According to r2SCAN, the (100) orthorhombic YScGa surface (space group Pnma, No. 62) (film 7.6 angstroms in thickness) has a γ_surf of 1.37 J/m².
According to PBEsol+DMFT, monoclinic AgFeZr₂F₁₁ (space group C2/m, No. 12) has a largest lasting magnetic moment of any d shell in the paramagnetic regime of 3.923 Bohr magnetons and an instantaneous d-shell moment (maximum over sites) of 3.933 Bohr magnetons.
At the HSE06+D3(BJ) level, a Bi-for-Se substitution (site 1 of 9) in trigonal Hf₃Zr₂SSe₉ (space group P3m1, No. 156) (1 out of 36) shows a calculated HOMO-LUMO gap of 0.000 eV.
According to r2SCAN, the (11-20) surface of PtNi2Si3 (space group R3m) (5.6 Å film) has a DOS within ~0.2 eV of E_F of 0.408 states/eV per atom.
According to HSE06, a Mg-for-In substitution (4-fold site) in cubic Ni₃In₇ (space group Im3̄m, No. 229) (1 out of 28) has a DOS within ~0.4 eV of E_F of 0.234 states/eV per atom.
According to HSE06, a neutral O vacancy (4-fold site) in orthorhombic AcScO₃ (space group Imma, No. 74) (30-atom supercell) has a calculated largest gap near E_F of 3.270 eV and a calculated HOMO-LUMO gap of 1.986 eV.
At the r2SCAN level, a neutral interstitial H atom in hexagonal BaCo₂Ga₉ (space group P6/mmm, No. 191) (supercell size: 24 atoms, reference: pure elements) shows a formation enthalpy of 0.36 eV.
At the MACE-MPA-0 (machine-learned potential) level, orthorhombic Sc₄TaN₅ (space group Immm, No. 71) shows an enthalpy of formation of -1.85 eV per atom.
At the r2SCAN level, the (010) monoclinic Cd₃ZnSe₃Te surface (space group Cm, No. 8) (film 4.3 angstroms in thickness) shows an EA of 3.41 eV.
At the PET-OMat-S (machine-learned potential) level, monoclinic MgCd₃HgTe₅ (space group Cm, No. 8) shows a lowest q = 0 optical phonon frequency ν_opt (minus sign if imaginary) of 22.86 cm^-1.
According to MACE-MPA-0 (machine-learned potential), the (112̄0) rhombohedral CoNiAl₆ surface (space group R3m, No. 160) (film 4.1 angstroms in thickness) has a γ_surf of 1.22 J/m².
According to r²SCAN+rVV10, a Mn-for-W substitution in orthorhombic Ba₂WO₅ (space group Pnma, No. 62) (1 out of 4) (remark: doubtful: it includes the strain energy of another functional's geometry) has a substitutional energy of 5.41 eV.